Computed values

| crystal | symmetry | functional | calculated minimum direct band gap [eV] |
|---|---|---|---|
| C$_{6}$H$_{4}$N$_{2}$O$_{4}$ | No. 14 | LDA | 2.264 |